aluminum gallium oxide (AlGaO3) (space group R3c) by LDA -> unit-cell edge length a 4.850 angstrom, length of lattice vector c 13.09 angstrom, crystallographic density D_x 5.408 g/cm^3, ⟨d_NN⟩ 1.870 angstrom, mean bond length at the Ga site for 6-fold coordination 1.987 angstrom
BiSb3S2Te4 (space group P1), point defect Te_S^0 (3-fold site), 30-atom cell by LDA -> average nearest-neighbor outward relaxation at the defect site 0.084 angstrom, largest displacement of a host atom 0.103 angstrom
intermetallic TiCo (space group Pm-3m) by PET-OMat-S (machine-learned potential) -> volume 13 Å3/atom
lead tin selenide (PbSnSe2), 2D slab by PBEsol -> unit-cell edge length a 4.287 angstrom, ⟨d_NN⟩ 2.722 angstrom, thickness t measured between outermost atomic centres 2.757 angstrom, average nearest-neighbor distance for selenium atoms 2.722 angstrom
Cd4TeSe3 (space group P-43m) by r2SCAN -> highest phonon frequency at q = 0 for the cell used in the calculation 173.3 cm⁻¹, alloy formation enthalpy from the F-43m parent compounds CdTe and CdSe 11.70 meV per atom
Mg2Hg6SeSTe6 (space group R3m) by PBEsol -> formation energy -0.3 eV atom⁻¹
alpha-Sn(110) slab, 11.8 Å film, hydrogen-capped by r2SCAN+SOC -> electron affinity 4.3 eV
MgZnSe2 (space group P63mc) by PBE -> formation energy -1.0 eV atom⁻¹
BiSbSTe2 (space group R3m), 2D slab, 2 layers by HSE06@PBE -> calculated smallest direct gap 0.849 eV
Al2GaP2As(11-20) slab (space group P3m1), 5.9 Å film by HSE06@PBE -> electron affinity 4.8 eV
Sn2AsPCl2 (space group Pm), 2D slab, 2 layers by r2SCAN+D3(BJ) -> calculated band gap 0.7 eV
InGaAlAs3 (space group Cm) by PET-OMat-S (machine-learned potential) -> formation energy -0.3 eV atom⁻¹
L12 ScPd3 (space group Pm-3m), Sn substituting for Pd, 1 in 24 by PBE -> N(E) within ~0.4 eV of E_F 0.298 states/eV per atom
InGaAlN3 (space group P3m1), (11-20) surface, 8.2 Å film by HSE06@PBE -> calculated smallest direct gap 1.936 eV
MgZnO2 (space group P3m1), (11-20) surface, 9.8 Å film by HSE06 -> ionization potential (IP) 6.9 eV
Hf3SSe3Te2 (space group Cm) by PBE+D3(BJ) -> N(E) within ~0.2 eV of E_F 0.170 states/eV per atom
TiGeSi, (010)-cut slab, about 9 Å thick (on the ordered crystal's own axes), with Pd for the outermost Ge by PBEsol -> work function Φ 4.3 eV
Au4PbSiP4 (space group Amm2) by r2SCAN (remark: doubtful: it includes the strain energy of another functional's geometry) -> formation energy 0.0 eV atom⁻¹
intermetallic NiFe(10-10) slab (space group R-3m), 3.6 Å film by PBE -> N(E) within ~0.2 eV of E_F 1.213 states/eV per atom, near-E_F spin polarization -71.60 %, max. atomic spin moment m_s 2.888 Bohr magnetons
hcp Co (space group P63/mmc), Ni substituting for Co, 1 in 36 by PBEsol -> N(E) within ~0.4 eV of E_F 0.986 states/eV per atom, near-E_F spin polarization -48.11 %, net μ_spin per cell 56.29 Bohr magnetons, max. atomic spin moment m_s 1.607 Bohr magnetons
GeSi2N4 (space group Cc), point defect N_Ge^0, 28-atom cell by HSE06@PBE (remark: doubtful) -> calculated largest energy gap near the Fermi level 1.259 eV
ScInGa2B4N8 (space group C2) by r2SCAN (remark: doubtful: it includes the strain energy of another functional's geometry) -> formation energy -0.8 eV atom⁻¹
wurtzite GaAs(11-20) slab, 6.0 Å film by PBEsol -> ionization potential (IP) 5.3 eV [expt.: GaAs (phase not stated): ionisation energy 5.47 eV (photothreshold)]
intermetallic TiWAl6 (space group C2/m), point defect Ge_Al (next to 8 Al, 1 Ti and 3 W), 1 in 18 by BLYP -> N(E) within ~0.4 eV of E_F 0.339 states/eV per atom
intermetallic IrRhAl2(110) slab (space group P4/mmm), 4.2 Å film by optB88-vdW -> calculated band gap 0.0 eV
α-GeTe(11-20) slab (space group R3m), 4.2 Å film by PET-OMAD-S (machine-learned potential) -> surface formation energy 0.3 J m-2
niobium vanadium silicide (Nb2VSi6) (space group C222), neutral vanadium antisite on the Si site (next to 2 Nb, 5 Si and 3 V), 36-atom cell by PBEsol -> average nearest-neighbor outward relaxation at the defect site -0.009 angstrom, largest displacement of a host atom 0.082 angstrom
RuNiGe2 (space group P21), (100) surface, 9.5 Å film by r2SCAN -> N(E) within ~0.2 eV of E_F 0.510 states/eV per atom
InAl4P3As2 (space group Cm), point defect Al_As^0 (site 1 of 2), 30-atom cell, from the pure elements by PBE (remark: doubtful) -> defect formation energy 3.6 eV
LaYNb2O8 (space group C2), N substituting for O (site 4 of 4), 1 in 16 by RPBE -> net μ_spin per cell 1 Bohr magnetons, max. atomic spin moment m_s 0.529 Bohr magnetons
CoFe (space group Cmmm), (100) surface, 9.7 Å film by LDA (VWN) -> N(E) within ~0.2 eV of E_F 1.206 states/eV per atom, near-E_F spin polarization -55.90 %, max. atomic spin moment m_s 2.832 Bohr magnetons
hafnium zirconium oxide (HfZrO4) (space group P-4m2), point defect Y_Hf, 25% Y by PBEsol -> calculated largest energy gap near the Fermi level 4.202 eV, calculated energy gap between occupied and unoccupied states 0.000 eV